Simulation summary

We ran MACE-MPA-0 (machine-learned potential) on HgCdTe₂ (space group P6₃mc, No. 186) and found that its energy of formation is -0.34 eV per atom.

When Sc₃AlN₄ (space group P6̄m2, No. 187) is calculated with DFT (PBE), the calculated smallest direct gap is 1.698 eV.